## ScHfZr2N (Cmc21)
PET-OMat-S (machine-learned potential) results
polycrystalline shear wave velocity: 2.796 km s⁻¹
θ_D from the mean sound velocity: 346.9 K

## Zr₂CO (#166), neutral zirconium vacancy defect, 28-atom cell
DFT-PBE results
DOS near E_F (about ±0.4 eV): 0.267 states/eV per atom

## zinc-blende gallium monophosphide(110) slab, 13.5 Å film
DFT-PBEsol results
surface energy per unit area: 0.89 J/m2
experiment: surface energy 1.9 J/m² (zinc-blende, (110) face)

## K₄Na₂Al₂As₃P (#1), neutral antisite arsenic on the aluminum sublattice, 24-atom cell
DFT-PBE results
mean radial displacement of the defect's first coordination shell (positive outward): 0.123 Å
largest displacement magnitude among host-lattice atoms: 0.153 Å

## ordered Hg₀.₅Zn₀.₅Se(112̄0) slab (#156), 8.3 Å film
DFT-PBEsol results
calculated band gap: 1.23 eV

## In2PSb (P3m1), (11-20) surface, 6.7 Å film
WC results
electron affinity (EA): 4.21 eV

## R8 germanium(112̄0) slab, 12.5 Å film, hydrogen-capped
PET-OMAD-S (machine-learned potential) results
γ (relative to bulk and molecular H₂): 0.444 J/m2

## ordered Zr₀.₇₅Hf₀.₂₅Se₂, ultrathin sheet
DFT-PBEsol results
electron affinity (EA): 5.01 eV

## CuInO2 (R3m), (11-20) surface, 3.4 Å film
DFT-r2SCAN results
IP: 5.14 eV

## CrSbS3 (P3m1), sheet, 3 layers
rev-vdW-DF2 results
magnetic moment: 0.60 μB per atom

## C54 TiSi2 (Fddd), (001) surface, 8.5 Å film
DFT-PBE results
DOS near E_F (about ±0.2 eV): 0.759 states/eV per atom

## ordered AlAs₀.₅Sb₀.₅ (#8)
DFT-HSE06 results
calculated band gap: 1.10 eV

## ordered Hf₀.₇₅Ti₀.₂₅Si₂ (#21)
DFT-PBE results
DOS near E_F (about ±0.4 eV): 0.327 states/eV per atom
E_mix (ref. TiSi₂ and HfSi₂, both Fddd): 13.49 meV atom⁻¹

## TaMo (#65), substitutional iron on the molybdenum site, 25% Fe
DFT (LDA) results
DOS near E_F (about ±0.4 eV): 0.804 states/eV per atom
spin polarization near E_F: 9.80 %
total magnetization of the cell: 0.582 μ_B
largest on-site spin moment: 0.835 μ_B

## Li₂Zn₂AsP (#115)
DFT-PBEsol results
remark: doubtful
static dielectric constant: 16.6

## CsBaI₃ (#62)
DFT-r2SCAN results
unit-cell parameter a: 9.326 Å
cell parameter along the b axis: 5.335 Å
cell parameter along the c axis: 20.42 Å
calculated density: 4.256 g/cc
average distance from each atom to its closest neighbor: 3.540 Å
minimum interatomic distance: 3.423 Å
experiment: CsBaI3 (phase not stated): density 4.8 g/cm³ (single crystal, Eu-doped)